{"compound": "HgCd2SeTe2", "space_group": "C2", "method": "PET-OMAD-S (machine-learned potential)", "remark": "without LO-TO splitting", "highest zone-center phonon frequency [cm-1]": 186}
{"compound": "MgSe2", "space_group": "Pnnm", "method": "PET-OMAD-S (machine-learned potential)", "remark": "without LO-TO splitting", "highest zone-center phonon frequency [cm-1]": 272}
{"compound": "TiZr2Pb3O9", "space_group": "P3m1", "method": "PBEsol", "remark": "without LO-TO splitting", "highest zone-center phonon frequency [cm-1]": 786}
{"compound": "LiIrBi2O6", "space_group": "R3", "system": "-3.6% biaxial strain in the (11-20) plane", "method": "PET-OMat-S (machine-learned potential)", "remark": "without LO-TO splitting", "highest zone-center phonon frequency [cm-1]": 622}
{"compound": "Co3MoSi4", "space_group": "R3", "method": "PBEsol", "remark": "without LO-TO splitting", "highest zone-center phonon frequency [cm-1]": 452}
{"compound": "BTe", "space_group": "P-3m1", "method": "HSE06+D3", "remark": "without LO-TO splitting", "highest zone-center phonon frequency [cm-1]": 1011}
{"compound": "ZnGeTe2", "space_group": "P3m1", "method": "rev-vdW-DF2", "remark": "without LO-TO splitting", "highest zone-center phonon frequency [cm-1]": 179}
{"compound": "Fr2AsOCl4F", "space_group": "I4mm", "system": "-2.4% uniaxial strain along [001], other dimensions held", "method": "HSE06", "remark": "without LO-TO splitting", "highest zone-center phonon frequency [cm-1]": 871}